Computed values

Formula	System	Theory	Remark	Shortest distance from the molecule's O to the surface's Hf [Å]	Height of the precursor's Ru above the undisturbed layer's top heavy atom [Å]
OH-terminated amorphous HfO<sub>2</sub> (6.7 OH nm⁻²)	tricarbonyl(trimethylenemethane)ruthenium adsorbed on a full inhibitor layer of butanethiol (bound by BuSH + OH* → C4H9S* + H2O; 3.3 per nm²), less one molecule per cell,, 1.19 nm² periodic slab model	r2SCAN+rVV10	one patch of a glass that a learned potential made	3.44	1.2